Simulation summary

| formula | space group | system | functional | result |
|---|---|---|---|---|
| ordered Al₀.₂₅Ga₀.₇₅P | P4̄3m | - | DFT-r2SCAN | hole mass (harmonic mean over directions) 0.261 m_e |
| CaCu₂O₂ | I4₁/amd | -0.8% uniaxial strain along [110] | DFT (LDA) | volume 12.1 Å³ per atom |
| NbTaCSi | R3m | - | DFT (LDA) | density of states within about 0.2 eV of the Fermi level 0.666 states/eV per atom; mean Fermi velocity 4.912 10⁵ m/s |
| FeAgSi₂ | Pmn2₁ | at 6 GPa | DFT-PBEsol | volume 13.3 Å³ per atom |